Computed values

crystal & symmetry & system & method & result \\
\hline
Cr₃AlN & Pm-3m & - & DFT-PBEsol & E_f -0.39 eV atom⁻¹ \\
SnHfO3 & Pm-3m & - & PBE+U & atomic volume 14.2 Å³ per atom \\
RuRh₂CoAl₄ & P4mm & biaxial ε∥ = -2.25%, (001) plane & WC & density of states within about 0.2 eV of the Fermi energy 0.282 states/eV per atom \\
BiCuSeO & P4/nmm & at 5 GPa & DFT-PBEsol & min. optical phonon freq. at Γ (imag. as negative) 65.92 cm^-1 \\
La₂LuAlO₆ & C2/m & - & DFT (r2SCAN) & E_f -3.70 eV atom⁻¹ \\
LiInCl4 & R-3m & at 4 GPa & GLLB-SC & calculated min. direct gap 4.606 eV \\
GeC₃Si₆ & Cm & biaxial ε∥ = -1%, (001) plane & PET-OMat-S (machine-learned potential) & strain energy 1.961 meV/atom; mean in-plane stress (negative in compression) -2.178 GPa \\
CoPt₂Ni & P3m1 & biaxial ε∥ = -1.5%, (0001) plane & DFT-PBEsol & atomic volume 12.9 Å³ per atom \\